First-principles data

trigonal Ga4TeS3 (No. 156) (-2.25% (0001) biaxial strain, out-of-plane dimension fixed) was studied in HSE06+D3(BJ), where its calculated E_gap equals 0.49 eV.
Within Hartree-Fock, AuGaSe2 (C2) is found to have a calculated E_gap of 8.20 eV.
Within DFT-r2SCAN, tetragonal Ga2S2Se (No. 109) is found to have a calculated E_gap of 2.92 eV.
Within DFT-r2SCAN, monoclinic MnSnS4 (No. 10) (sheared by +3% between the [010] and [001] axes) is found to have a calculated E_gap of 0.00 eV.